Simulation summary

* HfTe₃ in P2₁/m: r²SCAN+D3(BJ) average distance between Hf and its 8 nearest neighbours 2.994 Å
* Hf₂TiRu₃Fe₃Ge₃ in Imm2: r²SCAN average distance between Hf and its 8 nearest neighbours 2.633 Å